Computed values

Cs2RuF6 (space group P-3m1, no. 164) by LDA -> mean atomic volume 16.0 Å³/atom
TiWAlC (space group P-6m2, no. 187), under uniaxial strain of +1% in the [1-100] direction by r2SCAN -> mean atomic volume 13.4 Å³/atom